First-principles data

We ran r2SCAN+U on NaO2V (No. 12) and found that its specific heat at constant volume at 298 K is 0.740 J/g·K.

We ran HSE06 + spin-orbit coupling on electron carriers in yttrium orthosilicate (Y2SiO5) (No. 62) and found that its thermopower at 300 K for a doping level of 1e+18 cm⁻³ is -411 μV K⁻¹, its thermopower at 300 K for a doping level of 1e+19 cm⁻³ is -220 μV K⁻¹, its thermopower at 300 K for a doping level of 1e+20 cm⁻³ is -73 μV K⁻¹ and its thermopower at 300 K for a doping level of 1e+21 cm⁻³ is -68 μV K⁻¹.